Calculated properties

Task: estimate the mBEEF result for Bi substituting for Ta in TiTaSn4 in I4/mcm (1 in 4).
Answer: N(E) within ~0.4 eV of E_F 0.598 states/eV per atom

Q: What does DFT-r2SCAN give for a neutral vacancy on the platinum sublattice (V_Pt) (site 2 of 5) in Ag5Pt7 in #25 (36-atom cell)?
A: The N(E) within ~0.4 eV of E_F is 0.660 states/eV per atom.

Q: What does DFT-PBEsol give for Ta3SiGe4 in P-43m?
A: The N(E) within ~0.4 eV of E_F is 0.746 states/eV per atom.

Q: What does vdW-DF3-opt1 give for a neutral In-on-Ti antisite (next to 4 Sn and 8 Ti) in Ti5In2Sn in I4/mmm (40-atom cell)?
A: The N(E) within ~0.4 eV of E_F is 1.026 states/eV per atom.

Task: estimate the r2SCAN+rVV10 result for substitutional cobalt on the platinum site (Co_Pt) (site 2 of 5) in Zn3Pt12Nb in #123 (1 in 24).
Answer: N(E) within ~0.4 eV of E_F 0.614 states/eV per atom, spin polarization around the Fermi energy -1.34 %, net spin magnetisation per cell 3.123 μB and maximum site-projected spin moment 2.261 μB

Task: estimate the DFT (LDA) result for substitutional molybdenum on the germanium site (Mo_Ge) in Ni2Ge in #194 (16.7% Mo).
Answer: N(E) within ~0.4 eV of E_F 0.651 states/eV per atom

Q: What does DFT-r2SCAN give for Pd substituting for Ru in RuSn2 in I4/mcm (1 in 8)?
A: The N(E) within ~0.4 eV of E_F is 0.531 states/eV per atom.

Q: What does DFT-HSE06 give for a neutral vacancy on the copper sublattice (V_Cu) (5-fold site) in Zn4Cu3La2Mg in #115 (30-atom cell) (remark: doubtful: the cells may differ in a second way, such as a distortion that only some of them made, so their differences needn't come from the stated change)?
A: The N(E) within ~0.4 eV of E_F is 0.560 states/eV per atom.

Q: What does vdW-DF-cx give for Al3B4N6As in R3m?
A: The N(E) within ~0.4 eV of E_F is 0.057 states/eV per atom.

Q: What does rMS-RPBEl give for a neutral Ca vacancy (14-fold site) in Ca2PdAu3In2 in P3m1 (32-atom cell)?
A: The N(E) within ~0.4 eV of E_F is 0.429 states/eV per atom.

Task: estimate the WC result for HfV in Pm-3m.
Answer: N(E) within ~0.4 eV of E_F 1.575 states/eV per atom, spin polarization around the Fermi energy -12.53 %, maximum site-projected spin moment 1.408 μB and ΔE_mix vs. Im-3m V and Im-3m Hf 105.2 meV atom⁻¹

Q: What does DFT-HSE06 give for Co2Sc3Si3 in #63?
A: The N(E) within ~0.4 eV of E_F is 0.397 states/eV per atom.

Task: estimate the AM05 result for a neutral native strontium interstitial (Sr_i) in PdPt8CaSr2 in #12 (36-atom cell).
Answer: N(E) within ~0.4 eV of E_F 0.601 states/eV per atom

Q: What does DFT-PBEsol give for a neutral vacancy on the tin sublattice (V_Sn) (site 3 of 3) in ordered Sn0.1875Ge0.4375Si0.375 in #8 (32-atom cell)?
A: The N(E) within ~0.4 eV of E_F is 0.180 states/eV per atom.

Task: estimate the r2SCAN-L result for substitutional cadmium on the palladium site (Cd_Pd) in Au3PdZr2 in #99 (1 in 4).
Answer: N(E) within ~0.4 eV of E_F 0.507 states/eV per atom

Q: What does DFT-r2SCAN give for Co substituting for Pt in Pt3NiSe8 in R-3m (1 in 12)?
A: The N(E) within ~0.4 eV of E_F is 0.221 states/eV per atom.